DFT results

With PBEsol, we obtain for V8MoW3Ni4 in I4/mmm (remark: doubtful: the cell and its end members may not have kept one structure) a ΔH_mix relative to V2MoNi (P4/mmm) and V2WNi (P4/mmm) of 0.157 meV per atom.